Calculated properties

* In₂Al₂As₃Sb in #5: PBEsol mean In–neighbor distance (4 nearest neighbors) 2.681 Å
* Sb2SeTe2, sheet, two layers, parallel, Te over Te: HSE06@PBE computed E_gap 0.6 eV